{"compound": "a-Al2O3 with an OH site density of 7.2 sites/nm²", "system": "dicarbonyl(cyclopentadienyl)cobalt adsorbed, 1.11 nm² supercell, gas pressure 10 Pa", "method": "transition-state theory on ωB97M-V//r2SCAN+rVV10", "remark": "not checked against measurements; includes a surface proton's move; one patch of a glass that a learned potential made; the slab has a lower form", "log10 of the equilibrium fractional coverage by the intact molecule, ignoring reactions (250 °C)": -6.4}
{"compound": "dimerized (100) face of Si0.5Ge0.5 (2×1 reconstruction, every dimer atom singly H-terminated)", "system": "SiH4 adsorbed, 1.22 nm² supercell, gas pressure 10 Pa", "method": "transition-state theory on ωB97M-V//r2SCAN+rVV10", "remark": "not checked against measurements; one random arrangement of the alloy", "log10 of the equilibrium fractional coverage by the intact molecule, ignoring reactions (250 °C)": -7.5}
{"compound": "methylated amorphous SiO2 with 2.8 × 10¹⁴ Si-CH3/cm² and 1.4 × 10¹⁴ OH/cm² (SiOCH model)", "system": "1,2,4-triazole adsorbed, 1.45 nm² supercell, gas pressure 10 Pa", "method": "transition-state theory on rev-vdW-DF2//r2SCAN+rVV10", "remark": "not checked against measurements; one patch of a glass that a learned potential made; the slab may have a lower form", "log10 of the equilibrium fractional coverage by the intact molecule, ignoring reactions (250 °C)": -4.6}
{"compound": "pristine Ru(0001)", "system": "H2 adsorbed on a full inhibitor layer of acetic acid (bound by AcOH → C2H3O2* + ½ H2; 7.6 per nm²), 1.57 nm² supercell, gas pressure 10 Pa", "method": "transition-state theory on r2SCAN+rVV10", "remark": "this method missed its lab check on layers' densities and losses; includes a rearrangement of the surface", "log10 of the equilibrium fractional coverage by the intact molecule, ignoring reactions (250 °C)": -9.6}
{"compound": "pristine Mo(110)", "system": "MoCl5 adsorbed on a full inhibitor layer of benzenethiol (bound by PhSH → C6H5* + S* + ½ H2; 2.0 per nm²), 1.54 nm² supercell, gas pressure 10 Pa", "method": "transition-state theory on optB88-vdW//r2SCAN+rVV10", "remark": "not checked against measurements; with estimated vibrations", "log10 of the equilibrium fractional coverage by the intact molecule, ignoring reactions (400 °C)": 0.0}
{"compound": "amorphous WO3 with 4.1 OH/nm² (model of the native oxide on W)", "system": "tetrakis(dimethylamido)hafnium adsorbed, 1.46 nm² supercell, gas pressure 10 Pa", "method": "transition-state theory on HSE06-D3(BJ)//r2SCAN+rVV10", "remark": "not checked against measurements; one patch of a glass that a learned potential made", "log10 of the equilibrium fractional coverage by the intact molecule, ignoring reactions (250 °C)": -3.0}
{"compound": "bare Rh(111)", "system": "aniline adsorbed, 0.99 nm² cell, gas at 10 Pa", "method": "transition-state theory on r2SCAN+rVV10", "remark": "r2SCAN+rVV10's magnetism here may be an artefact", "log10 of the equilibrium fractional coverage by the intact molecule, ignoring reactions (250 °C)": 0.0}
{"compound": "pristine Cu(111)", "system": "HfI4 adsorbed on a full inhibitor layer of butanethiol (bound by BuSH → C4H9S* + ½ H2; 6.1 per nm²), 1.48 nm² supercell, gas pressure 10 Pa", "method": "transition-state theory on optB88-vdW//r2SCAN+rVV10", "remark": "not checked against measurements; with estimated vibrations", "log10 of the equilibrium fractional coverage by the intact molecule, ignoring reactions (250 °C)": -9.4}
{"compound": "clean TiN(100)", "system": "tricarbonyl(2,3-dimethylbutadiene)ruthenium adsorbed on a full inhibitor layer of butanethiol (bound by BuSH → C4H9S* + ½ H2; 5.6 per nm²), 1.78 nm² supercell, gas pressure 10 Pa", "method": "transition-state theory on r2SCAN+rVV10", "remark": "not checked against measurements; its electronic state is in doubt; the reference layer relaxed to a lower form; with estimated vibrations", "log10 of the equilibrium fractional coverage by the intact molecule, ignoring reactions (250 °C)": -11.0}
{"compound": "amorphous TiO2 with 4.1 OH per nm²", "system": "(1,3-cyclohexadiene)(p-cymene)ruthenium adsorbed, 1.46 nm² cell, gas at 10 Pa", "method": "transition-state theory on optB88-vdW//r2SCAN+rVV10", "remark": "not checked against measurements; one patch of a glass that a learned potential made", "log10 of the equilibrium fractional coverage by the intact molecule, ignoring reactions (250 °C)": -0.8}
{"compound": "pristine W(110)", "system": "bis(ethylcyclopentadienyl)ruthenium adsorbed on a full inhibitor layer of acetylacetone (enol) (bound by Hacac → C5H7O2* + ½ H2; 2.7 per nm²), less one molecule per cell,, 1.48 nm² supercell, gas pressure 10 Pa", "method": "transition-state theory on rev-vdW-DF2//r2SCAN+rVV10", "remark": "not checked against measurements; with estimated vibrations", "log10 of the equilibrium fractional coverage by the intact molecule, ignoring reactions (250 °C)": -0.5}
{"compound": "clean (010) surface of orthorhombic NiSi (Pnma, b < a and b < c)", "system": "tricarbonyl(trimethylenemethane)ruthenium adsorbed on a full inhibitor layer of aniline (bound by aniline → C6H6N* + H*; 2.7 per nm²), less one molecule per cell,, 1.13 nm² supercell, gas pressure 10 Pa", "method": "transition-state theory on rev-vdW-DF2//r2SCAN+rVV10", "remark": "not checked against measurements; the slab has a lower form; with estimated vibrations", "log10 of the equilibrium fractional coverage by the intact molecule, ignoring reactions (250 °C)": -7.0}
{"compound": "H/Si(110) (1 H on each first-layer Si)", "system": "B2H6 adsorbed, 1.25 nm² supercell, gas pressure 10 Pa", "method": "transition-state theory on rev-vdW-DF2//r2SCAN+rVV10", "remark": "not checked against measurements", "log10 of the equilibrium fractional coverage by the intact molecule, ignoring reactions (250 °C)": -8.8}
{"compound": "a-HfO2 with an OH site density of 6.7 sites/nm²", "system": "1-hexyne adsorbed, 1.19 nm² supercell, gas pressure 10 Pa", "method": "transition-state theory on r2SCAN+rVV10", "remark": "not checked against measurements; one patch of a glass that a learned potential made", "log10 of the equilibrium fractional coverage by the intact molecule, ignoring reactions (250 °C)": -4.1}
{"compound": "hydroxylated monoclinic ZrO2(-111) facet bearing 4.5 bridging OH groups per square nanometer", "system": "bis(ethylcyclopentadienyl)ruthenium adsorbed on a full inhibitor layer of bis(dimethylamino)dimethylsilane (bound by SiMe2(NMe2)2 + H* → SiC4H12N* + C2H7N; 2.3 per nm²), less one molecule per cell,, 1.33 nm² supercell, gas pressure 10 Pa", "method": "transition-state theory on ωB97M-V//r2SCAN+rVV10", "remark": "not checked against measurements; with estimated vibrations", "log10 of the equilibrium fractional coverage by the intact molecule, ignoring reactions (250 °C)": -2.3}
{"compound": "amorphous Si3N4 with surface densities of 4.3 NH2 and 4.3 NH per nm²", "system": "MoO2Cl2 adsorbed on a full inhibitor layer of acetylacetone (enol) (bound by Hacac + NH2* → C5H7O2* + NH3; 3.4 per nm²), 1.16 nm² supercell, gas pressure 10 Pa", "method": "transition-state theory on r2SCAN+rVV10", "remark": "not checked against measurements; one patch of a glass that a learned potential made; the slab has a lower form; with estimated vibrations", "log10 of the equilibrium fractional coverage by the intact molecule, ignoring reactions (400 °C)": -6.6}